Calculated properties

Compound  Space group  Theory  Result  measured
ZrBr2Cl  Cmcm  r²SCAN+rVV10  mass per unit volume 4.07 g/cm^3; signed distance to the hull of all other phases (positive above) 6 meV atom⁻¹; atomization energy per atom 4.32 eV per atom; density of states at the Fermi energy 0.17 per eV per atom  -
ordered K0.5Na0.5N3  I422  DFT (r2SCAN)  mass per unit volume 2.08 g/cm^3; signed distance to the hull of all other phases (positive above) 32 meV atom⁻¹; atomization energy per atom 3.96 eV per atom  -
Na3PO3S  R3c  r²SCAN+rVV10  mass per unit volume 2.56 g/cm^3; signed distance to the hull of all other phases (positive above) -19 meV atom⁻¹; atomization energy per atom 4.42 eV per atom  -
AlCuI4  P-43m  r²SCAN+rVV10  mass per unit volume 4.68 g/cm^3; signed distance to the hull of all other phases (positive above) 219 meV atom⁻¹; atomization energy per atom 2.64 eV per atom  -
TlAcSe2  R-3m  DFT (r2SCAN)  mass per unit volume 7.07 g/cm^3; signed distance to the hull of all other phases (positive above) 3 meV atom⁻¹; atomization energy per atom 4.33 eV per atom  -
CaLa3P2Se2  R-3m  DFT (r2SCAN)  mass per unit volume 5.08 g/cm^3; signed distance to the hull of all other phases (positive above) 5 meV atom⁻¹; atomization energy per atom 5.32 eV per atom; density of states at the Fermi energy 0.18 per eV per atom  -
palladium monotelluride  R3m  DFT (r2SCAN)  mass per unit volume 8.55 g/cm^3; signed distance to the hull of all other phases (positive above) 5 meV atom⁻¹; atomization energy per atom 3.55 eV per atom; density of states at the Fermi energy 0.42 per eV per atom  PdTe (P63/mmc): cohesive energy = 626 kJ/mol (heats of formation); PdTe (kotulskite, nickeline type, P63/mmc): density = 9.18 g/cm³
Au3Cs  I4122  DFT (r2SCAN)  mass per unit volume 7.63 g/cm^3; atomization energy per atom 2.86 eV per atom; density of states at the Fermi energy 0.215 per eV per atom  -
Zr3CN2  P-3m1  DFT (r2SCAN)  mass per unit volume 6.99 g/cm^3; signed distance to the hull of all other phases (positive above) 14 meV atom⁻¹; atomization energy per atom 7.37 eV per atom; density of states at the Fermi energy 0.30 per eV per atom  -
CrZnF6  R-3  r²SCAN+U  mass per unit volume 4.02 g/cm^3; signed distance to the hull of all other phases (positive above) -34 meV atom⁻¹  -
TaNaN2  R-3m  DFT (r2SCAN)  mass per unit volume 8.10 g/cm^3; signed distance to the hull of all other phases (positive above) -166 meV atom⁻¹; atomization energy per atom 5.77 eV per atom  -
AlLa5  P-62m  DFT (r2SCAN)  mass per unit volume 6.11 g/cm^3; atomization energy per atom 3.98 eV per atom; density of states at the Fermi energy 1.495 per eV per atom  -
Ti2FeLiO6  R3  r²SCAN+U  mass per unit volume 4.20 g/cm^3; signed distance to the hull of all other phases (positive above) 25 meV atom⁻¹  -
Cs2Te5  Cmcm  r²SCAN+rVV10  mass per unit volume 5.14 g/cm^3; signed distance to the hull of all other phases (positive above) -16 meV atom⁻¹; atomization energy per atom 2.70 eV per atom  -
ReHfSi  P-62m  DFT (r2SCAN)  mass per unit volume 13.89 g/cm^3; signed distance to the hull of all other phases (positive above) -226 meV atom⁻¹; atomization energy per atom 7.03 eV per atom; density of states at the Fermi energy 0.22 per eV per atom  -
AgCaAs  P-62m  DFT (r2SCAN)  mass per unit volume 5.78 g/cm^3; signed distance to the hull of all other phases (positive above) -43 meV atom⁻¹; density of states at the Fermi energy 0.00 per eV per atom  -